Calculated properties

Compound  Space group  System  Functional  Remark  Result
wurtzite GaN with 16.7% Mg and 16.7% Zr on the cation sublattice  -  (0001) film, -2% epitaxial strain, one Ga32Mg8Zr8N48 SQS supercell  r²SCAN+rVV10  -  effective coordination number of Ga 3.9; mean bond length of Ga 1.941 Å; effective coordination number of Mg 4.0; mean bond length of Mg 2.043 Å; effective coordination number of Zr 3.9; mean bond length of Zr 2.050 Å
stepped Mo(321) with one top-plane Mo atom replaced by Ag  -  -  r²SCAN+rVV10 on rescaled rev-vdW-DF2 geometries  the same calculation in rev-vdW-DF2 missed its lab check on pure metals  substitution energy (Ag taken from solid Ag, Mo returned to solid Mo) -0.13 eV; segregation energy (from the like site 4.0 Å deep, negative if this site is favored) -2.11 eV
the reaction Ru(acac)2(CO)2(g) → Ru(s) + Hacac(g) + 3 CH2CO(g) + CO(g)  -  Hacac: acetylacetone (enol), acac: acetylacetonate  ωB97M(2) with measured sublimation enthalpies  the same calculation in ωB97M-V missed its lab check  reaction enthalpy at 298 K 5.00 eV
a-Al2O3 (7.2 OH/nm²)  -  acetylacetone (enol) adsorbed, surface cell area 1.11 nm²  optB88-vdW//r²SCAN+rVV10  not checked against measurements; one patch of a glass that a learned potential made; the slab has a lower form  molecular adsorption energy (negative if bound) -1.52 eV
TiN(111), with a full layer of O in the places of the next N, and H on one O in three  -  surface Ti atom (bonded to 2 O and 3 N, and to O of the adsorbate; 1.2 Å below the adsorbate-free surface's top heavy atom; one of 2 alike) beside reacted O3 (split into O (on Ti) and O2 (on Ti)), coverage 1.08 per nm²  r²SCAN ΔSCF on r²SCAN+rVV10 geometries  its lab check passed, but had no case like this; an idealized termination; its calibration, in a metal, may not carry over; other products may be lower  core-level Ti 2p3/2 binding energy (from the Fermi level, calibrated to one measured line) 455.11 eV
Ni(CO)4 on the Al/Ni-terminated (110) surface of NiAl at an initial C2H5 coverage of 2.1 nm⁻²  -  supercell area of 0.94 nm²  optB88-vdW//rev-vdW-DF2  the same calculation in rev-vdW-DF2 missed its lab check on clean surfaces; an adsorbed state may be short-lived; it binds differently on the clean surface  change in adsorption energy from the clean surface (positive if weaker) -0.98 eV
reactant complex of the gas-phase abstraction Pt(CH3)2(cod) + OH → Pt(cyclo[CH2CH2CHCHCH2CHCHCH])(CH3)2 + H2O  -  doublet; cod: 1,5-cyclooctadiene  ωB97M-V//ωB97X-D3(BJ)  not checked against measurements  enthalpy at 298 K relative to the separated reactants -83.0 kJ/mol
a-InGaZnO4 (low density, 5.53 g/cc)  -  Ga atom (bonded to 4 O at 1.81 to 1.86 Å), non-defective cell, melt-quench realization 6  DFT-r2SCAN  such values missed their lab check; a learned potential made the glass  quadrupole coupling C_Q of ⁷¹Ga 7.5 MHz; field-gradient asymmetry η 0.50
free pair of neutral indium and tantalum atoms  -  lowest-energy electronic solution found, vs. two non-interacting atoms  scalar-relativistic ωB97M-V  not checked against measurements; lacks spin-orbit coupling, which matters here  interaction energy (1.1 Å apart) 173.7 eV; interaction energy (1.2 Å apart) 114.3 eV; interaction energy (1.3 Å apart) 75.90 eV; interaction energy (1.4 Å apart) 50.76 eV; interaction energy (1.5 Å apart) 34.16 eV; interaction energy (1.6 Å apart) 23.04 eV
m-HfO2  -  C_{i}, total spin moment of 1 μB in the -3 charge state and 0 μB in the -4 charge state, with a metastable structure in the -4 charge state  DFT-HSE06  one charge is never the lowest (negative U); the same atoms are lower as another defect; such energies were too low in their lab check  vertical photoionization energy (electron release from charge -4) 2.85 eV
aqueous cleavage of the Si-O bond of Si(OH)3-OH by HF with acetic acid  -  3 more waters included explicitly, 1 mol dm⁻³ etchant with its components already associated, proceeds associatively  ωB97M-V/SMD//B3LYP-D4  this method missed its lab check  electronic energy of the third transition state relative to the separated reactants (Si-O breaks) -43.0 kJ/mol; electronic energy of the product complex relative to the separated reactants -70.2 kJ/mol
the gas-phase dissociation SnH(OMe) → SnH + OCH3  -  -  r²SCAN-D4//ωB97X-D3(BJ)  not checked against measurements  bond dissociation energy at 0 K 3.13 eV
gaseous SiH(NEt2)  -  name: (diethylamido)hydridosilicon  ωB97X-D3(BJ)  -  Si-H distance (center to ligand) 1.530 Å; Si-N distance 1.706 Å; H-Si-N angle 95 degrees
rocksalt MgO  -  Pd_{i}  DFT-r2SCAN  -  distance from the Pd atom to its nearest neighbour, O (charge +3) 1.91 Å; distance from the Pd atom to its nearest neighbour, O (charge +2) 1.92 Å; distance from the Pd atom to its nearest neighbour, O (charge +1) 1.95 Å; distance from the Pd atom to its nearest neighbour, O (charge 0) 1.98 Å
cubic Y2O3  -  Ni_{Y}, charge-state-specific ground-state geometry  DD-r²SCAN  not checked against measurements  transition level above valence band (0/-1) 1.75 eV; pressure coefficient of the transition level's height above the valence band (0/-1) 38 meV/GPa; pressure coefficient of the transition level's depth below the conduction band (0/-1) -8 meV/GPa
CaIn2  P63/mmc  r2SCAN structure  r²SCAN with spin–orbit coupling  -  mean Fermi velocity 6.21 ×10⁵ m/s
the aqueous cleavage of the Ga-Sb bond of Ga(OH)2(H2O)-SbH2 (a cluster model of GaSb) by water  -  3 further explicit waters, in pure water, hydrolysis  ωB97M-V/SMD//B3LYP-D4  this method missed its lab check; the change with temperature is unreliable; the metal has fewer neighbors than in many solids, so may react far more easily than its film; the metal may hold too few waters; ωB97M-V's barriers on metals are below measured ones  Gibbs energy barrier at 80 °C (largest rise from the reactants or any minimum reached first) 110.9 kJ/mol; log10 of the Eyring rate per bond in s⁻¹ (80 °C, in pure water) -3.5; Gibbs energy barrier at 160 °C (largest rise from the reactants or any minimum reached first) 125.9 kJ/mol; log10 of the Eyring rate per bond in s⁻¹ (160 °C, in pure water) -2.2
hexagonal SiC (4H, P6₃mc) containing 3.8×10²⁰ Sb atoms/cm³ in place of 0.781% of the Si atoms  -  neutral dopant in a periodic supercell, hexagonal site with 4 C neighbors, undoped r2SCAN lattice parameters, 3m site symmetry, without SOC  LAK on r²SCAN geometries  the same calculation in HSE06 missed its lab check; another form is close in energy, and other methods may prefer it  calculated change in the band gap (undoped host with as many electrons in jellium) -0.009 eV; optical effective mass (undoped host with as many electrons in jellium) 0.421 m_e; unscreened plasma energy (undoped host with as many electrons in jellium) 1.11 eV
non-crystalline In2O3  -  O atom (neighbours In at 2.04 Å (which has 4 O), In at 2.08 Å (6 O), In at 2.15 Å (5 O); 2.31 Å from the defect) at an O vacancy (charge 0; the missing O was bonded to 4 In; nearest metals In at 1.8 Å, In at 2.0 Å, In at 2.6 Å, In at 3.0 Å and In at 3.7 Å), broadening = 1 eV, energy calibrated to expt. ZnO peak  LAK with a full core hole on r²SCAN geometries  such values missed their lab check; a learned potential made the glass; it may ionize in a larger cell  onset of the O K-edge absorption (where the cross-section reaches 0.25 Mb) 530.88 eV; centroid of the O K-edge absorption (over 528 to 548 eV) 538.21 eV; peak energy of the O K-edge absorption (1st of 4 peaks) 532.6 eV; peak energy of the O K-edge absorption (2nd of 4 peaks) 534.4 eV; peak energy of the O K-edge absorption (3rd of 4 peaks) 537.3 eV; peak energy of the O K-edge absorption (4th of 4 peaks) 539.8 eV
germanium dangling bond with two Ge neighbors and one O neighbor, near the interface between Ge(001) and Al2O3  -  0.3 Å into the Ge from interface 2, the lower (001) face of Ge against Al2O3, total charge +1, reaction: Ge-H → bare Ge + H in a nearby bond  HISS  one path at one site in one model; a carrier stays in the bands, so the reacting atoms have another charge; not checked against measurements  reaction energy (final less initial state) 1.73 eV
1T-HfS2  -  F_{S}, at the chemical-potential limit giving the lowest formation energy, Δμ(F) = -4.73 eV, Δμ(S) = -1.85 eV (elemental references)  r²SCAN+rVV10 with HSE06 band edges  not checked against measurements  formation energy with Fermi level at valence band top (charge +1) -0.62 eV; formation energy with Fermi level in mid gap 0.31 eV
face-centered cubic Pt  -  O_{i}, ground-state configuration along the migration path  DFT-PBEsol  this method missed its lab check  isotropic principal value of the elastic dipole (positive if it expands the crystal) 21.7 eV
N at the coincidence interface of Rh(111) with N-terminated wurtzite AlN(000-1)  -  area per solute 0.75 nm², supercell with 4:3 surface cells, rotation angle 30°, in-plane strains in AlN of -0.1% and -0.1%  DFT-PBEsol  not checked against measurements; an idealized interface, with no sites tried inside the AlN  segregation energy from an interstitial site in bulk Rh (negative if bound) (most stable site) -0.29 eV
gas-phase reaction SnH3 → SnH2 + H  -  -  a collision-limit estimate on ωB97M(2)//PBE0-D3(BJ)  not checked against measurements  log10 of an upper bound on the high-pressure rate constant in s⁻¹ (200 °C) -6.5; log10 of an upper bound on the high-pressure rate constant in s⁻¹ (300 °C) -2.6; log10 of an upper bound on the high-pressure rate constant in s⁻¹ (400 °C) 0.2
bilayer-stepped 4H-SiC(0001), otherwise H-saturated  -  reaction PH2* → PH* + H* (decomposition of an adsorbed fragment; the group's H moves to a surface C atom that is two bonds from its site) at two neighbouring atoms of a step's edge (C-PH2 and bare C), 2.62 nm² supercell  r²SCAN+rVV10  -  zero-point correction to the activation barrier (from the start of the path) -0.10 eV; zero-point correction to the reaction energy 0.04 eV
CH3C(O)2CHC(CH3)O* dissociation into CH3C(CH)O* and CH3C(O)O* on Rh(111)  -  -  harmonic transition-state theory on rev-vdW-DF2  this method missed its lab check on barriers  log10 of the forward rate constant in s⁻¹ (200 °C) 11.2; log10 of the forward rate constant in s⁻¹ (300 °C) 11.6; log10 of the forward rate constant in s⁻¹ (400 °C) 11.8; log10 of the backward rate constant in s⁻¹ (300 °C, per site at unit coverages) -2.7
the reaction CH3NH2* → CH2NH2* + H* on Si-terminated Mo3Si(110)  -  -  r²SCAN+rVV10//rev-vdW-DF2  not checked against measurements  reaction energy (each species adsorbed separately) 0.40 eV
CH2NCH* → CH2N* + CH* on Si-terminated TaSi2(10-12)  -  -  optB88-vdW//rev-vdW-DF2  not checked against measurements; the surface itself rearranges  reaction energy (each species adsorbed separately) -0.73 eV
CH2CCH* → CH2* + CHC* reaction on silicon-terminated MnP-type RhSi(011) (axes b < a < c)  -  -  harmonic transition-state theory on rev-vdW-DF2  this method missed its lab check on barriers  log10 of the forward rate constant in s⁻¹ (200 °C) -2.6; log10 of the forward rate constant in s⁻¹ (300 °C) 0.2; log10 of the forward rate constant in s⁻¹ (400 °C) 2.2; log10 of the backward rate constant in s⁻¹ (300 °C, per site at unit coverages) 5.6
RuO4 on Si-CH3-terminated α-cristobalite SiO2(101) (4.9 Si-CH3 per nm²)  -  molecularly adsorbed at 0.61 per nm²  r²SCAN+rVV10  at best metastable, as a reacted form is lower in r2SCAN+rVV10  net Bader charge on the adsorbate -0.04 e; vacuum level shift on adsorption 0.07 eV
gas-phase ligand-exchange reaction Al(CH3)2Cl + BH3 → AlH(CH3)2 + BH2Cl  -  -  PBE0-D3(BJ)//ωB97X-D3(BJ)  not checked against measurements  reaction enthalpy at 298 K 69.8 kJ/mol
Ir cluster with 4 atoms on Ir(111)  -  lowest-energy isomer identified, without surface reaction  r²SCAN+rVV10  this method missed its lab check; a larger cell may hold a lower, longer shape  binding energy per atom against isolated adatoms (positive if bound) 0.74 eV; energy to detach one atom as an isolated adatom 1.00 eV; energy per atom relative to the bulk metal 1.42 eV; binding energy per atom against free atoms (positive if bound) 6.16 eV; energy to split into adsorbed clusters of 2 and 2 atoms 1.42 eV